Simulation summary

At the r2SCAN ΔSCF level, N on O's site next to Si on Zr's site in monoclinic ZrO2 [P21/c] (charge +3, on the O site with 3 Zr at 2.05 to 2.16 Å, atom: Zr with 6 O at 2.03 to 2.23 Å and 1 N at 2.57 Å, 2.2 Å from the defect) (remark: such values missed their lab check, which had only other elements) shows a Zr 3d BE shift vs. pristine crystal of 0.58 eV, an initial-state contribution to the Zr 3d core-level shift relative to the perfect crystal of 0.65 eV and a final-state term of the Zr 3d CLS (referenced to the defect-free bulk) of -0.07 eV.

At the PBEsol ΔSCF on HSE06 geometries level, a Zr atom (bonded to 6 O at 2.04 to 2.36 Å; 2.1 Å from the defect's centre; 6.3 Å into the orthorhombic Hf0.5Zr0.5O2 from the interface) at an O vacancy (charge 0; 5.7 Å into the orthorhombic Hf0.5Zr0.5O2 from the interface) in a stack of orthorhombic-phase (100) Hf0.5Zr0.5O2 on top of a-SiO2 (remark: atoms' shifts narrowly missed their lab check; one small model of the interface; the alloy is an ordered stand-in) shows a core-level Zr 3d binding-energy shift (relative to the mean line inside the orthorhombic Hf0.5Zr0.5O2 without the defect) of -0.76 eV, an initial-state part of the Zr 3d shift (relative to the mean line inside the orthorhombic Hf0.5Zr0.5O2 without the defect) of -0.19 eV and a final-state relaxation contribution to the Zr 3d binding energy shift relative to the average for atoms inside pristine orthorhombic Hf0.5Zr0.5O2 of -0.57 eV.

According to r2SCAN ΔSCF, interstitial H next to interstitial H in ZrSiO4 [I41/amd] (charge 0, atom: Zr with 8 O at 2.14 to 2.28 Å and 2 H at 2.22 Å, 2.2 Å from the defect) (remark: such values missed their lab check, which had only other elements) has a Zr 3d BE shift vs. pristine crystal of 0.15 eV, an initial-state contribution to the Zr 3d core-level shift relative to the perfect crystal of 0.21 eV and a final-state term of the Zr 3d CLS (referenced to the defect-free bulk) of -0.06 eV.

According to r2SCAN ΔSCF, a Zr atom (bonded to 5 O at 2.01 to 2.46 Å and 1 Pt at 2.67 Å; 2.5 Å into the amorphous ZrO2 from the electrode's outer plane) in a stack of Pt(111)/a-ZrO2/Pt(111) (remark: atoms' shifts narrowly missed their lab check; one small model of the interface; the shift's zero is unsure by a few tenths of an eV) has a Zr 3d binding energy shift relative to the average in amorphous ZrO2 at 3 to 5.5 Å from the metal of -0.13 eV.

According to r2SCAN ΔSCF, zirconium at the silicon position neighboring the silicon vacancy in alpha-quartz SiO2 [P3_221] (charge 0, atom: Zr with 6 O at 1.91 to 2.79 Å, part of the defect) (remark: such values missed their lab check, which had only other elements) has a Zr 3d binding energy minus that of zirconium substituting for silicon in charge state 0 of 0.45 eV, an initial-state term of ΔE_B(Zr 3d) (reference: Zr on the Si site, defect charge 0) of 0.65 eV and a core-hole screening contribution to the Zr 3d binding-energy shift with respect to substitutional Zr_Si with charge 0 of -0.20 eV.

At the PBEsol ΔSCF on r2SCAN geometries level, a Zr atom (bonded to 7 O at 2.08 to 2.34 Å; 2.6 Å from the defect's centre; 2.9 Å into the monoclinic ZrO2(010) from the electrode's outer plane) at interstitial H (2.0 Å into the monoclinic ZrO2(010) from the electrode's outer plane) in a stack of stack of ZrO2 (monoclinic, (010) orientation) between TiN(001) electrodes with its oxygen content raised by 5.5 atoms/nm² (remark: atoms' shifts narrowly missed their lab check; one small model of the interface; without the defect, a final state screened by an electron from the metal, up to 1 eV under the poorly screened one; a final state screened by an electron from the metal, up to 1 eV under the poorly screened one) shows a Zr 3d BE shift vs. the same atom without the defect of 0.03 eV, a contribution of initial-state effects to the zirconium 3d XPS shift compared with the same atom without the defect of 0.17 eV and a final-state contribution to the Zr 3d core-level shift relative to the same atom without the defect of -0.14 eV.

According to PBEsol ΔSCF on r2SCAN geometries, tungsten at the hafnium position neighboring a native oxygen interstitial in ordered Hf0.5Zr0.5O2 [Pc] (polar orthorhombic phase, Hf and Zr in alternate (001) planes, charge +2, on the O site with 2 Zr at 2.04 to 2.16 Å and 1 Hf at 2.13 Å, atom: Zr with 8 O at 2.09 to 2.32 Å, 2.1 Å from the defect) (remark: such values missed their lab check, which had only other elements) has a Zr 3d BE shift vs. pristine crystal of 0.26 eV.

At the HSE06 ΔSCF level, a Zr atom (bonded to 5 O at 1.97 to 2.26 Å and 1 H at 1.97 Å; bonded to the added H; 0.9 Å into the amorphous ZrO2 from the interface) at interstitial H (charge -1; 0.1 Å into the amorphous Al2O3 from the interface) in a stack of amorphous ZrO2 on amorphous Al2O3 (remark: atoms' shifts narrowly missed their lab check; one small model of the interface) shows a Zr 3d BE shift vs. the same atom without the defect of -0.47 eV.